Computed values

formula  functional  remark  result
amorphous Ga₀.₈Si₀.₂O₀.₉₇N₀.₄₂ in contact with 4H-SiC  dielectric-dependent PBE0  a learned potential made the glass  calculated E_g (insulator) 4.004 eV
ZnGeAs₂(110)/CuBr(110) heterojunction  r²SCAN+rVV10 with HSE06 band edges  not checked against measurements  valence band step from the substrate to the film 0.63 eV; conduction band step from the substrate to the film -0.53 eV
largely disordered Cu₃Nb on top of amorphous ZrO₂, with 7 interfacial O atoms per nm²  DFT-r2SCAN  a learned potential made the glass  work function Φ of the detached electrode 5.024 eV
AlB₂(0001)/rhombohedral Ga₂O₃(0001) interface  r²SCAN+rVV10  this method failed a lab check: work of separation  work of separation 2.33 J/m^2
ZnSe(001)–CuAl interface  r²SCAN with HSE06 band edges  this method failed its lab check  n-type SBH 0.94 eV; p-type SBH 1.35 eV
ZrAl₃(001) contact on Rb₂PtC₂(101̄0)  r²SCAN+rVV10 with HSE06 band edges  this method failed a lab check: a barrier's change between two metals on one substrate  n-type SBH 1.36 eV; p-type SBH 0.13 eV
Ia-3 Y2O3(110) on F-43m GaP(110)  r²SCAN+rVV10 with HSE06 band edges  -  valence band step from the substrate to the film -2.94 eV; conduction band step from the substrate to the film 0.52 eV
Ir₂Si(100)/AlInP₂(100) [zincblende (110)] interface  r²SCAN+rVV10  -  shortest nearest-neighbor distance across the interface 2.29 Å; potential step due to the interface dipole -0.36 eV
interface of Si₁₋ₓGeₓ (x = 0.09375) with Si₁₋ₓGeₓ (x = 0.3125), strained to Si (110)  HSE06 with spin–orbit coupling  -  conduction band step from the first layer to the second layer 0.043 eV; valence band step from the second layer to the first layer -0.235 eV; calculated E_g(first layer) 1.039 eV; calculated E_g(second layer) 0.848 eV
interface of Ba₀.₅Ca₀.₅Sn₀.₅Ti₀.₅O₃ with KNbO₃, strained to SrTiO₃ (001)  a dielectric-dependent hybrid with spin–orbit coupling  -  valence band step from the second layer to the first layer -0.311 eV; calculated E_g(first layer) 5.146 eV; calculated E_g(second layer) 2.983 eV
Ge(111)–Cr₃Ga interface  DFT-r2SCAN  -  interface energy E_int 1.60 J/m^2
MoP(0001) contact on SnS₂(0001)  r²SCAN+rVV10 with HSE06 band edges  this method failed a lab check: a barrier's change between two metals on one substrate  n-type SBH 0.51 eV; p-type SBH 1.77 eV